Simulation summary

PBE gives TaMo₃ (Fm-3m) a density of 11.94 g/cm³, a mean distance to the nearest neighbour of 2.766 Å, a lattice constant a of 6.389 Å, a mean distance from Mo to its 8 nearest neighbours of 2.766 Å and a mean distance from Ta to its 8 nearest neighbours of 2.766 Å.
r²SCAN predicts that SiGe₇ (R3) has a density of 5.449 g/cm³, a mean distance to the nearest neighbour of 2.447 Å, a lattice constant a of 9.807 Å, a lattice constant c of 5.889 Å, a mean distance from Ge to its 4 nearest neighbours of 2.479 Å and a mean distance from Si to its 4 nearest neighbours of 2.443 Å.
PBEsol gives Sr₂Ca₄SnGeO₂ (Cmmm) a density of 4.094 g/cm³, a mean distance to the nearest neighbour of 2.600 Å, a lattice constant a of 9.549 Å, a lattice constant b of 9.935 Å, a lattice constant c of 4.779 Å and a mean distance from Sr to its 2 nearest neighbours of 2.487 Å.
PBE gives IrRh₂Co₉ (P-62m) a density of 10.72 g/cm³, a mean distance to the nearest neighbour of 2.500 Å, a lattice constant a of 4.502 Å, a lattice constant c of 8.192 Å, a mean distance from Ir to its 12 nearest neighbours of 2.604 Å and a mean distance from Rh to its 12 nearest neighbours of 2.605 Å.
PBE+D3(BJ) gives W₃MoS₂O₆ (Cm) a density of 8.380 g/cm³, a mean distance to the nearest neighbour of 2.096 Å, a lattice constant a of 22.56 Å, a lattice constant b of 2.909 Å, a lattice constant c of 4.991 Å and a β of the conventional cell of 102.2 °.
PBE gives Cu3Au-type Cu₃Pd a density of 9.610 g/cm³, a mean distance to the nearest neighbour of 2.628 Å, a lattice constant a of 3.716 Å, a mean distance from Pd to its 12 nearest neighbours of 2.628 Å and a mean distance from Cu to its 12 nearest neighbours of 2.628 Å. As measured, Cu3Pd (Pm-3m) has a = 3.662 Å (α', ordered Cu3Au type).
LDA gives CaMgCo₄O₈ (Amm2) a density of 5.904 g/cm³, a mean distance to the nearest neighbour of 1.899 Å, a lattice constant a of 9.293 Å, a lattice constant b of 2.833 Å, a lattice constant c of 9.148 Å and a mean distance from Ca to its 8 nearest neighbours of 2.340 Å.
PBE predicts that Rb₂K₂SeS₄ (Cmm2) has a density of 2.514 g/cm³, a mean distance to the nearest neighbour of 2.798 Å, a lattice constant a of 9.374 Å, a lattice constant b of 9.542 Å, a lattice constant c of 6.739 Å and a mean distance from Rb to its 7 nearest neighbours of 3.424 Å.
PBEsol predicts that In₃Al₂GaZn₃O₁₂ (Cm) has a density of 5.943 g/cm³, a mean distance to the nearest neighbour of 1.954 Å, a lattice constant a of 5.679 Å, a lattice constant b of 9.836 Å, a lattice constant c of 8.772 Å and a β of the conventional cell of 102.5 °.
r²SCAN predicts that WAu (Pm-3m) (remark: doubtful) has a density of 19.05 g/cm³.
PBE gives Be3La2As4 (P-6m2) a density of 4.560 g/cm³, a mean distance to the nearest neighbour of 2.391 Å, a lattice constant a of 7.696 Å, a lattice constant c of 4.292 Å and a mean distance from As to its 2 nearest neighbours of 2.235 Å.
PBEsol gives Mg₂CdC₃N₆ (C2/m) a density of 3.368 g/cm³, a mean distance to the nearest neighbour of 1.487 Å, a lattice constant a of 5.791 Å, a lattice constant b of 10.04 Å, a lattice constant c of 5.126 Å and a β of the conventional cell of 111.5 °.
PBE predicts that BaPbTi2O6 (Amm2) has a density of 6.707 g/cm³, a mean distance to the nearest neighbour of 2.025 Å and a mean distance from Pb to its 12 nearest neighbours of 2.876 Å.
PBE predicts that Pb₃SnTe₄ (P4/mmm) has a density of 7.456 g/cm³, a mean distance to the nearest neighbour of 3.248 Å, a lattice constant a of 4.614 Å, a lattice constant c of 13.08 Å and a mean distance from Te to its 6 nearest neighbours of 3.265 Å.
r²SCAN predicts that Hf₇TiC₅ (Cm) has a density of 11.70 g/cm³, a mean distance to the nearest neighbour of 2.220 Å, a lattice constant a of 11.13 Å, a lattice constant b of 6.521 Å, a lattice constant c of 6.523 Å and a β of the conventional cell of 125.5 °.
PBE predicts that Zr₄GaAl₃ (Pmmm) has a density of 5.569 g/cm³, a mean distance to the nearest neighbour of 2.980 Å, a lattice constant a of 3.053 Å, a lattice constant b of 6.086 Å, a lattice constant c of 8.275 Å and a mean distance from Zr to its 12 nearest neighbours of 3.008 Å.